Computed values

anatase cell of 8 TiO<sub>2</sub> units in which aluminum replaces 2 of the titanium atoms and chlorine replaces 2 of the oxygen atoms, minimum-energy configuration among those examined, no residual stress, sp. gr. P-1, anatase parent-cell axes (a ≤ b), monodomain at constant strain and 0 K; r2SCAN+rVV10 with PBEsol's Born charges and ε∞ (remark: this method missed its lab check); orientationally averaged static dielectric constant: 17.9; static dielectric constant ε<sub>0</sub> in the a direction: 20.6; static κ along the b axis: 23.2; static k value in the c direction: 9.80
cubic Y2O3 (space group Ia-3), interstitial Zn; DD-RSH-CAM; r<sub>min</sub>(Zn–O), charge state q = +2: 1.90 Å; r<sub>min</sub>(Zn–O), charge state q = 0: 2.13 Å; r<sub>min</sub>(Zn–O), charge state q = -1: 1.98 Å